Computed values

Crystal & Space group & Method & Theoretical smallest direct gap [eV] \\
\hline
HgB$_2$C$_8$N$_8$ & No. 164 & HSE06+D3(BJ) & 6.521 \\